Simulation summary

PBEsol on r2SCAN+rVV10 geometries run on free-standing ZrO₂ slab (parent phase: polar orthorhombic Pca21, orientation: (001), cation layers: 6), polar axis c, 1×2 cell, with 2 × (OH⁻ added on the positive face and H⁺ added on the negative face), doped with 1 Ti for Zr per 53 Å² cell, dopants in the middle layers (remark: not checked against measurements; sensitive to the arrangement of H; its sign can depend on which middle layer the dopants took) finished: change on doping in the vacuum-level step (polarization's positive face minus polarization's negative face) = 0.04 eV
r2SCAN+rVV10 run on free-standing HfO₂ slab (parent phase: polar orthorhombic Pca21, orientation: (001), cation layers: 6), polar axis c, 1×2 cell, with 2 × (OH⁻ added on the positive face and H⁺ added on the negative face), doped with 1 La for Hf and 1 F for O per 52 Å² cell, dopants in the outermost cation layer at the polarization's positive face (remark: not checked against measurements; sensitive to the arrangement of H) finished: change on doping in the vacuum-level step (polarization's positive face minus polarization's negative face) = 0.04 eV